Computed values

Compound  System  Theory  Remark  Reaction energy of ligand uptake [eV]
fluorinated monoclinic ZrO2(-111), with 18.0 F per nm²  reaction Zr(OCH3)* + F* + CH3OH(g) → Zr(OCH3)2* + HF(g) at a top Zr atom (originally bonded to 6 F; already out on the surface, 6.4 Å from its lattice site), in a rebuilt form of the surface, 1.33 nm² cell  rev-vdW-DF2//r2SCAN+rVV10  not checked against measurements; includes a rearrangement of the surface; the surface has many rebuilt forms, and lower ones may exist; the surface is metastable, as it has a lower form  -0.03
(100) HfF<sub>4</sub> surface  reaction Hf(OiPr)* + F* + iPrOH(g) → Hf(OiPr)2* + HF(g) at a top Hf atom (originally bonded to 6 F), simulation cell with a 1.52 nm² cross-section parallel to the surface  RPBE//r2SCAN+rVV10  not checked against measurements; a state may be metastable  0.91